Computed values

Calculations on Mn4Ge (I4/m) with r²SCAN yield a maximum local magnetic moment of 3.56 μB, a μ0M of 0.00 T, an absolute DOS spin polarization at EF of 0.0 % and an energy gain of the FM state over the most stable alternative spin configuration of -188 meV per magnetic atom.
With r²SCAN, we obtain for BaLa2CuO5 (P4/mbm) a maximum local magnetic moment of 0.61 μB, a μ0M of 0.08 T and an energy gain of the FM state over the most stable alternative spin configuration of 1 meV per magnetic atom. In experiments on BaLa2CuO5 (P4/mbm), the saturation moment per atom is 0.95 μB (La 422-phase, tetragonal P4/mbm, per Cu atom).
With r²SCAN+rVV10, we obtain for Na3Mn3SbP2 (P4/nmm) a maximum local magnetic moment of 3.99 μB, a μ0M of 0.00 T and an energy gain of the FM state over the most stable alternative spin configuration of -468 meV per magnetic atom.
Calculations on AgCoF6 (P-1) with r²SCAN+rVV10 yield a maximum local magnetic moment of 2.86 μB, a μ0M of 0.00 T and an energy gain of the FM state over the most stable alternative spin configuration of -6 meV per magnetic atom.